First-principles data

reaction MoH2Cp2* + H* → MoHCp2* + H2* on Mo(110) precovered with 11.4 H per nm², 1.75 nm² cell
functional: RPBE//rev-vdW-DF2
remark: the barrier may be far too high, as the path may not begin at the reactant's lowest pose; the clean surface's value is doubtful; the clean surface's cell may differ in width
transition-state destabilisation relative to the clean surface, both energies referenced to the gas (positive = less stable): 1.37 eV

Al-terminated Al3Ta(110) surface with one Al atom at 5.3 Å depth replaced by Br
functional: RPBE on rescaled rev-vdW-DF2 geometries
remark: the same calculation in rev-vdW-DF2 missed its lab check on pure metals
formation energy of substitutional Br on the Al site relative to HBr(g) − 1/2 H2(g) and Al(s): 4.29 eV

α-cristobalite SiO2(101) slab bearing 4.9 single silanols (≡Si-OH) per square nanometer of surface, band of the bend of OH bonded to Si (the 3rd highest in wavenumber of 3 such; one mode per cell) at the reacting site after the step O-H* + SiMe2(NMe2)2 → O-SiMe(NMe2)2* + CH4, 1.6 nm² cell
functional: PBEsol
remark: not checked against measurements; the product may have lower forms; less sure, as it couples to atoms that were held
integrated IR absorption intensity per cell, polarised along the surface normal: 37 km/mol

Cu [Fm-3m], B-F pair (interstitial B and F on Cu's site), 108-site supercell
functional: r2SCAN
remark: not checked against measurements; the lone B has another site of nearly the same energy; the interaction reaches far, so further shells and periodic images may matter
binding energy of the lowest-energy configuration found (positive = attractive): 0.991 eV